Simulation summary

monoclinic MgC2O4 (space group P21/c) by r2SCAN+rVV10 -> magnetization M 0.0 μ_B/atom
vacancy-ordered double perovskite K2PdCl6 (space group Fm-3m) by r2SCAN+rVV10 -> magnetization M 0.0 μ_B/atom
tetragonal RbZn4As2P (space group P4/mmm) by r2SCAN meta-GGA -> magnetization M 0.0 μ_B/atom
trigonal Tl2ZrF6 (space group P-3m1) by r2SCAN+rVV10 -> magnetization M 0.0 μ_B/atom